Calculated properties

PBEsol+DMFT predicts that Li substituting for Ti in corundum-type Ti2O3 (space group R-3c) (1 in 16) has a largest lasting moment of a d shell in the paramagnet of 0.513 μB and a largest instantaneous moment of a d shell of 1.419 μB. PBEsol+DMFT gives Co4Ni5 (space group I4/mmm) a largest lasting moment of a d shell in the paramagnet of 1.059 μB, a largest instantaneous moment of a d shell of 1.688 μB and a mass enhancement of the quasiparticles of 2.535. PBEsol+DMFT gives AlInMn6Sn4Zr (space group P-6m2) a largest lasting moment of a d shell in the paramagnet of 3.044 μB and a largest instantaneous moment of a d shell of 3.333 μB. PBEsol+DMFT gives Co6PtRh (space group P4/mmm) a largest lasting moment of a d shell in the paramagnet of 1.040 μB and a largest instantaneous moment of a d shell of 1.720 μB. PBEsol+DMFT gives MnNi5Pt6(001) surface (space group P2/m) (6.5 Å thick film) a largest lasting moment of a d shell in the paramagnet of 3.889 μB and a largest instantaneous moment of a d shell of 4.003 μB. PBEsol+DMFT predicts that Al2Ni(100) surface (space group Immm) (4.7 Å thick film) has a largest lasting moment of a d shell in the paramagnet of 0.038 μB, a largest instantaneous moment of a d shell of 0.950 μB and a mass enhancement of the quasiparticles of 1.113. PBEsol+DMFT gives Ni-site Cd (Cd_Ni) in Cr2NiS4 (space group I41/amd) (1 out of 4) a largest lasting moment of a d shell in the paramagnet of 2.843 μB and a largest instantaneous moment of a d shell of 3.141 μB. PBEsol+DMFT gives Cu-site Ni (Ni_Cu) (next to 3 Ag and 9 Cu) in AgCo2Cu3 (space group P3m1) (16.7% Ni substitution) a largest lasting moment of a d shell in the paramagnet of 0.966 μB and a largest instantaneous moment of a d shell of 1.671 μB. PBEsol+DMFT gives Ni5Pd(10-10) surface (space group P-62m) (7.5 Å thick film) a largest lasting moment of a d shell in the paramagnet of 0.800 μB, a largest instantaneous moment of a d shell of 1.042 μB and a mass enhancement of the quasiparticles of 2.923. PBEsol+DMFT gives Br2I4Mg2Mn (space group C2/m) a largest lasting moment of a d shell in the paramagnet of 4.868 μB and a largest instantaneous moment of a d shell of 4.881 μB. PBEsol+DMFT gives Cd substituting for Sb in famatinite Cu3SbS4 (space group I-42m) (1 in 4) a largest lasting moment of a d shell in the paramagnet of 0.013 μB and a largest instantaneous moment of a d shell of 0.351 μB. PBEsol+DMFT gives a neutral vacancy on the Ta sublattice (v_Ta) (site 1 of 3) in N6NbTa4V (space group P-6) (36 atoms per supercell) a largest lasting moment of a d shell in the paramagnet of 0.155 μB and a largest instantaneous moment of a d shell of 1.698 μB.